DFT results

At the HSE06 level, Hf3TiSe8 in P1 (remark: doubtful: it includes the strain energy of another functional's geometry) shows a mixing energy relative to HfSe<sub>2</sub> and TiSe<sub>2</sub> in the P21/c structure of 9.519 meV per atom.